aqueous Ge(GeH3)(SiH3)2-H, before any attack on the bond shown by the dash / B3LYP-D4/C-PCM / Ge-H distance (bond to the leaving group) 1.547 Å